DFT results

DFT (r2SCAN) run on Ir1 Ta1 Zn2 [Pmmn] finished: Ta 5d projected DOS at the Fermi level (states/eV per Ta atom) = 0.56, Ir 5d projected DOS at the Fermi level (states/eV per Ir atom) = 0.26, Zn 3d projected DOS at the Fermi level (states/eV per Zn atom) = 0.010
DFT (r2SCAN) run on B4 Cr2 Mo1 [Immm] finished: mean atoms-in-molecules (AIM) charge on Mo = 1.05 e, mean atoms-in-molecules (AIM) charge on Cr = 0.91 e, mean atoms-in-molecules (AIM) charge on B = -0.72 e